First-principles data

With r²SCAN, we obtain for monoclinic Ca₂LaCo₄Ga₂ (C2/m, No. 12) a 4s orbital population per Ga atom (occupied states) of 1.4, an occupied Ga 4s band center relative to the Fermi level of -6.80 eV, a 4p orbital population per Ga atom (occupied states) of 2.8 and an occupied Ga 4p band center relative to the Fermi level of -2.48 eV.
Calculations on monoclinic La₅Mg₈Sn₈ (C2/m, No. 12) with r²SCAN yield an incompressibility of 52 GPa.
Calculations on orthorhombic Ti₂VGe₆ (C222, No. 21) with r²SCAN yield a closest Ge–Ge contact distance of 2.62 angstrom, a V–Ge nearest-neighbor distance of 2.62 angstrom and a Ti–Ge nearest-neighbor distance of 2.64 angstrom.
Calculations on hexagonal YAgGa (P6̄2m, No. 189) with r²SCAN yield a D(EF) of 0.57 per eV per atom.